Calculations on TiMo₂ (Fmmm, no. 69) with DFT-r2SCAN yield an unscreened Drude plasma energy of 7.01 eV, a minimum unscreened plasma energy over polarizations of 6.26 eV, a lowest plasmon energy of 10.84 eV, a plasmonic quality factor −ε1/ε2 at 633 nm of 0.15, a total solar absorptance of an opaque surface of 34 % and a T_lum (film thickness 10 nm) of 16 %. With DFT-r2SCAN, we obtain for CaRuZn₃ (Cmcm, no. 63) (remark: elastically unstable) a 11 component of the elastic stiffness tensor in Voigt notation of 110 GPa, a 12 component of the elastic stiffness tensor in Voigt notation of 69.0 GPa, a 13 component of the elastic stiffness tensor in Voigt notation of 50.3 GPa, a 22 component of the elastic stiffness tensor in Voigt notation of 169 GPa, a 23 component of the elastic stiffness tensor in Voigt notation of 69.2 GPa and a 33 component of the elastic stiffness tensor in Voigt notation of 112 GPa.